Task: estimate the HSE06-D3(BJ)//r2SCAN+rVV10 result for the reaction N-H* + BCl3 → N-BCl2* + HCl (first ligand exchange) on NH2-terminated α-cristobalite SiO2(101) (4.9 groups per nm²) (cell area 1.63 nm²) (remark: the surface is metastable, as it has a lower form).
Answer: theoretical gap between the highest occupied and lowest unoccupied levels of the unreacted thin slab (surface states included) 6.05 eV, vacuum-aligned highest occupied eigenvalue of the initial slab -6.70 eV, pre-reaction slab LUMO (vs. vacuum) -0.64 eV, theoretical thin-slab band gap with surface states for the product surface after any gaseous product has desorbed 5.88 eV, vacuum-aligned highest occupied eigenvalue of the slab in the final state without any gas-phase product -6.91 eV and vacuum-referenced LUMO level of the slab after the step and desorption of any gaseous product -1.03 eV

Q: What does r2SCAN+rVV10 give for the etch step Cl2(g) → Cl (on a further Si) + Cl (on the site's own Si and its neighbour Si), with the surface's Si-Si and Si-Si parted (the first reaction of Cl2 near the Si-Si back bond of (*Si)(*SiH)2SiCl) on Si(110) surface with each topmost Si atom bonded to one H atom (cell area 1.25 nm²) (remark: its k-points omit Γ, so the gap may be too wide)?
A: The theoretical gap between the highest occupied and lowest unoccupied levels of the thin slab before reaction, including surface states is 2.08 eV, the theoretical transition-state bandgap of the thin slab with surface states is 1.13 eV and the theoretical band gap of the thin slab with adsorbed products, including surface states is 1.59 eV.

Q: What does HSE06-D3(BJ)//r2SCAN+rVV10 give for the reaction N-AlEt2* + NH3 + NH3 → N-AlEt(NH2)* + C2H6 + NH3 (co-reactant's ligand exchange; following N-H* + AlEt3 → N-AlEt2* + C2H6; the grafted Al is bonded to one N and two NH2 of the surface) on β-Si3N4(0001) terminated with 6.0 NH2 and 6.0 NH groups per nm² (cell area 1.50 nm²)?
A: The theoretical gap between the highest occupied and lowest unoccupied levels of the unreacted thin slab (surface states included) is 4.40 eV, the vacuum-aligned highest occupied eigenvalue of the initial slab is -5.27 eV, the pre-reaction slab LUMO (vs. vacuum) is -0.87 eV, the theoretical transition-state bandgap of the thin slab with surface states included is 4.04 eV, the theoretical thin-slab band gap with surface states for the product surface after any gaseous product has desorbed is 4.19 eV and the vacuum-aligned highest occupied eigenvalue of the slab in the final state without any gas-phase product is -5.07 eV.